Formula  Symmetry  Case  Functional  Remark  Result
cobalt monosilicide (CoSi)  P2_13  N interstitial, most stable site, N next to 2 Si and 3 Co  r²SCAN  rough, from a coarse k-mesh  trace of the relaxation volume tensor 10.3 Å^3
gallium(III) arsenide (GaAs)  F-43m  F interstitial at the As-core 90° Shockley partial dislocation, Burgers vector 1/6⟨112⟩, line along ⟨110⟩, glide plane (111), core structure: glide set, with the double-period reconstruction, one defect per 16.0 Å of line  r²SCAN  this method missed its lab check in Si; includes the potential of a charged line, which depends on the cell  dislocation binding energy of the defect with charge -1, positive if attractive 0.97 eV
antiparallel bilayer of Sb2Te3 sliding from AbCaB CbAcB to AbCaB AcBaC stacking  -  sites lettered from the bottom, anions in capitals  r²SCAN+rVV10  not checked against measurements  2D elastic coefficient C11 for an individual layer 67.8 N/m; 2D elastic coefficient C12 for an individual layer 17.3 N/m
amorphous mixed oxide of indium, gallium and zinc in the atomic proportions 3:1:1  -  O atom (bonded to 1 In and 2 Ga; 2.55 Å from the defect) at interstitial H (charge -1; as H on metal; nearest metals In at 1.9 Å, In at 1.9 Å, Ga at 3.2 Å, Ga at 3.3 Å and Ga at 3.3 Å)  HSE06 on r²SCAN geometries  such values missed their lab check; a learned potential made the glass; usually not the lowest form at this charge  oxygen-17 quadrupolar coupling C_Q 4.01 MHz
MoO2Cl2 adsorption on fluorinated rutile-phase GeO2(110) (5.6 F_t and 5.6 F_br per nm²)  -  coverage 0.93 per nm², intact  r²SCAN+rVV10  at best metastable, as a reacted form is lower in r2SCAN+rVV10  Bader charge on the adsorbate (net, positive for electron loss) 0.03 e; vacuum energy level shift on adsorption 0.14 eV
Se-substituted zinc blende ZnO (2.08% of anion sites)  -  stress-free, Zn48O47Se cell  HSE06 on r²SCAN+rVV10 geometries  not checked against measurements  VBO vs. wurtzite phase, anion-site alignment -0.09 eV; E_CBM − E_CBM(wurtzite), aligned at the anions -0.11 eV
formation of NH3 and AlBrCl2(H2O) from HBr and AlCl2(NH2)(H2O) in aqueous solution  -  undissociated molecules at 1 mol/L in pure water, no explicit solvent  ωB97M-V/C-PCM//B3LYP-D4  checked against only a few measurements  ΔG of reaction (25 °C) 16.2 kJ/mol
thermal atomic layer deposition of rhodium on Rh(211) with rhodium acetylacetonate (Rh(acac)3) followed by O3 and then H2  -  doses: 10 Pa for 2 s then 100 Pa for 10 s then 100 Pa for 10 s, with 5 s purges, acac: acetylacetonate  a mean-field microkinetic model on r²SCAN+rVV10//rev-vdW-DF2 (worse than guessing on published processes)  this model missed its lab check; every site acts as a step edge in the model; the model has no sink for the precursor's carbon, so any that stays limits growth; saturation is unsure, as dense layers rebuild the surface; the slab's lower magnetic state isn't used; no growth of Rh; that may be false, as this functional puts deposition too far uphill  net Rh growth per cycle at 100 °C 0.017 atoms/nm²